DFT results

r²SCAN gives NiAs-type SnCu (+4.5% [0001]/[11-20] shear strain) a mean distance to the nearest neighbour of 2.582 Å, a shortest distance from Sn to its first shell of neighbours of 2.657 Å and a longest distance from Sn to its first shell of neighbours of 2.743 Å.

r²SCAN gives AgLaPt (space group P4/nmm) (on the lattice of MgLaPt) a mean distance to the nearest neighbour of 3.009 Å and a mean distance from the Ag site to its 8 nearest neighbours of 2.998 Å.

r²SCAN gives fcc gold (ε = +3% along [110], all other strain components zero) a mean distance to the nearest neighbour of 2.916 Å, a shortest distance from Au to its first shell of neighbours of 2.916 Å and a longest distance from Au to its first shell of neighbours of 3.004 Å.

HSE06 gives elpasolite cesium sodium iron chloride (+0.75% [001]/[110] shear strain) a mean distance to the nearest neighbour of 2.701 Å, a shortest distance from Cs to its first shell of neighbours of 3.688 Å and a longest distance from Cs to its first shell of neighbours of 3.713 Å.

r²SCAN predicts that CaZnPN (space group No. 129) (same cell size and shape as CaNiPN) has a mean distance to the nearest neighbour of 1.942 Å and a mean distance from the Zn site to its 4 nearest neighbours of 2.308 Å.

PBEsol predicts that Y2SnS (space group No. 166) (same cell size and shape as Y2GeS) has a mean distance to the nearest neighbour of 2.774 Å and a mean distance from the Sn site to its 6 nearest neighbours of 2.936 Å.

r2SCAN+D3(BJ) predicts that CdI2-type tin diselenide (ε = +2.25% along [1-100], all other strain components zero) has a mean distance to the nearest neighbour of 2.715 Å, a shortest distance from Sn to its first shell of neighbours of 2.715 Å and a longest distance from Sn to its first shell of neighbours of 2.744 Å.

r²SCAN gives TiRhAl2 (space group P4/mmm) (on the lattice of TiAgAl2) a mean distance to the nearest neighbour of 2.688 Å and a mean distance from the Rh site to its 12 nearest neighbours of 2.710 Å.

r²SCAN gives TiCrNiAl (space group No. 216) (ε = +2.4% along [001], all other strain components zero) a mean distance to the nearest neighbour of 2.651 Å, a shortest distance from Ni to its first shell of neighbours of 2.651 Å and a longest distance from Ni to its first shell of neighbours of 2.651 Å.

r²SCAN gives MgZn3Se3Te (space group No. 38) ((001) biaxial strain, ε∥ = +3%, ε⊥ = 0) a mean distance to the nearest neighbour of 2.533 Å, a shortest distance from Mg to its first shell of neighbours of 2.619 Å and a longest distance from Mg to its first shell of neighbours of 2.658 Å.

r²SCAN gives magnesium sulfide (space group No. 160) (same cell size and shape as MgSe) a mean distance to the nearest neighbour of 2.570 Å and a mean distance from the S site to its 4 nearest neighbours of 2.572 Å.

r²SCAN gives barium peroxide (space group No. 12) (same cell size and shape as SrO2) a mean distance to the nearest neighbour of 1.777 Å and a mean distance from the Ba site to its 8 nearest neighbours of 2.681 Å.

r²SCAN gives Rh2Ge (space group P-62m) (on the lattice of Pd2Ge) a mean distance to the nearest neighbour of 2.536 Å and a mean distance from the Rh site to its first shell of neighbours of 2.720 Å.

r²SCAN predicts that ScAl3N4 (space group No. 6) ((100) biaxial strain, ε∥ = +3%, ε⊥ = 0) has a mean distance to the nearest neighbour of 1.933 Å, a shortest distance from N to its first shell of neighbours of 1.881 Å and a longest distance from N to its first shell of neighbours of 2.185 Å.

rev-vdW-DF2 gives GaSiS (space group No. 166) (same cell size and shape as GaGeS) a mean distance to the nearest neighbour of 2.385 Å and a mean distance from the Si site to its 4 nearest neighbours of 2.357 Å.

PBEsol predicts that Ag2In (space group C2/m) (on the lattice of Mg2In) has a mean distance to the nearest neighbour of 3.004 Å and a mean distance from the Ag site to its 12 nearest neighbours of 3.157 Å.